First-principles data

With WC, we obtain for Sc2Te3 (scandium(III) telluride) in C2/c, no. 15 an electronic density of states near the Fermi level (within about 0.4 eV) of 0.122 states/eV per atom.
With PBEsol+SOC, we obtain for Ni4Ag in C2/m an electronic density of states near the Fermi level (within about 0.4 eV) of 1.406 states/eV per atom, a maximum spin magnetic moment on a single atom of 0.658 μB and a maximum absolute site-resolved orbital moment m_orb of 0.054 μB.
Calculations on Y2Mg in P4/mmm, no. 123 with SOGGA yield an electronic density of states near the Fermi level (within about 0.4 eV) of 1.259 states/eV per atom.
Calculations on Zr8Si3Ge in P422, no. 89 with r2SCAN+SOC yield an electronic density of states near the Fermi level (within about 0.4 eV) of 0.497 states/eV per atom.